DFT results

At the GLLB-SC level, ordered Mg₀.₅Hg₀.₅In₂S₄ [F4̄3m, no. 216] (under biaxial strain of +1.5% in the (110) plane) shows a computed lowest direct bandgap of 1.906 eV.
According to rev-vdW-DF2, Sn5Cd3O8 [P4mm] has a near-Fermi-level density of states (DOS, window half-width ≈ 0.4 eV) of 0.236 states/eV per atom.
According to MACE-MPA-0 (machine-learned potential), ordered CdS₀.₅Te₀.₅ [P3m1, no. 156] (under biaxial strain of +4.5% in the (0001) plane) (remark: without LO-TO splitting) has a highest phonon wavenumber at q = 0 (without LO–TO splitting) of 223 1/cm.
According to PBE, a sheet of ZrHfSeS₃O₂ has an orientationally averaged effective hole mass (harmonic average) of 0.385 m0.
According to LDA, Cs2LiLuCl6 [R-3m] has a computed E_g of 5.1 eV.
According to PBEsol, intermetallic Be₂RuPt [P4/mmm, no. 123] (at 8 GPa) has a near-Fermi-level density of states (DOS, window half-width ≈ 0.2 eV) of 0.565 states/eV per atom and a mean carrier speed at the Fermi energy of 5.154 10⁵ m/s.
At the PBEsol level, ordered NbAs₀.₂₅P₀.₇₅ [Pmm2, no. 25] (uniaxial [010] strain of +0.75%) shows a lattice constant a of 3.329 Å, a b-axis lattice constant of 3.383 Å, a c lattice constant of 11.35 Å, a D_calc of 7.011 g cm⁻³, an average nearest-neighbor distance ⟨d_NN⟩ of 2.529 Å and a smallest first-neighbour distance of phosphorus of 2.510 Å.
At the MACE-MPA-0 (machine-learned potential) level, Al₃Sb₂P [Cmc2₁, no. 36] shows a formation energy from the elements of -0.3 eV per atom.
According to LDA, Cd2SSe [Cm] has a volume per atom of 26 Å³ per atom.
At the LDA level, hafnium niobium titanium oxide (Hf₂NbTiO₈) [P4̄2m, no. 111] (under biaxial strain of +0.75% in the (001) plane) shows a computed E_g of 0.0 eV.
At the LDA level, titanium ruthenium iridium oxide (Ti₂RuIrO₈) [Cmm2, no. 35] (uniaxial [010] strain of -2%) shows a net magnetic moment μ of 0.0 μB/atom.
At the PBEsol level, cubic strontium titanate shows a formation energy from the elements of -3.3 eV per atom. Experiment gives SrTiO3 (Pm-3m) a formation enthalpy of -400.9 kcal/mol, or -3.477 eV/atom (298 K).
According to HSE06+D3(BJ), Al₂GaAs₂P [P3m1, no. 156] has a computed lowest direct bandgap of 2.277 eV.
According to r2SCAN, MoHfSi₂C₄ [P3m1, no. 156] has a volume per atom of 12 Å³ per atom.
According to LAK, GaAlN2 [P3m1] has an orientationally averaged effective hole mass (harmonic average) of 0.728 m0.
According to LDA, intermetallic Ni₄Hg₃Sn₃ [P2/m, no. 10] (under biaxial strain of -0.75% in the (001) plane) has a near-Fermi-level density of states (DOS, window half-width ≈ 0.2 eV) of 0.442 states/eV per atom, an elastic strain energy of 0.924 meV atom⁻¹ and a mean in-plane stress σ_∥ (positive = tensile) of -1.194 GPa.